Calculated properties

According to PBE0-D3(BJ)//ωB97X-D3(BJ), the gas-phase dissociative ionization e⁻ + SbMe2Ph → SbMe2 + Ph⁺ + 2 e⁻ (remark: not checked against measurements) has a thermochemical threshold energy at 0 K of 11.13 eV.
According to PBEsol on rescaled r2SCAN geometries, a freestanding 0.94-nm-diameter nanowire oriented along the [110] direction of titanium trialuminide (I4/mmm, no. 139) (Al3Ti-type (D022), 24 atoms per axial period, composition Al18Ti6, 300 K, transport along the wire) (remark: not checked against measurements) has a ballistic conductance (Fermi level shifted by -0.2 eV) of 3.98 G₀, a ballistic conductance (Fermi level shifted by -0.1 eV) of 3.82 G₀, a ballistic conductance (Fermi level shifted by +0.1 eV) of 3.03 G₀ and a ballistic conductance (Fermi level shifted by +0.2 eV) of 3.64 G₀.